[r²SCAN with semicore states] amorphous InGaZnO4 (cooled at 270 K/ps), In atom (bonded to 6 O at 2.10 to 2.45 Å), defect-free, quenched sample 6 (remark: such values missed their lab check, which had only other elements; a learned potential made the glass): quadrupole coupling C_Q of ¹¹⁵In = -264 MHz